r2SCAN gives an O atom (neighbours Zn at 2.03 Å (which has 5 O), In at 2.04 Å (4 O), Zn at 2.04 Å (4 O), Zn at 2.15 Å (4 O); 2.38 Å from the defect) at an O vacancy holding one H (charge +1; as H on metal; the missing O was bonded to 1 In, 1 Ga and 1 Zn; nearest metals Ga at 1.8 Å, Zn at 2.1 Å, In at 2.4 Å, Zn at 3.0 Å and Ga at 3.5 Å) in amorphous InGaZnO4 (remark: such values missed their lab check; a learned potential made the glass; includes a lasting rearrangement of the glass) an electric quadrupole coupling constant C_Q of the O-17 nucleus of -3.80 MHz and a quadrupolar asymmetry parameter ηQ of 0.51.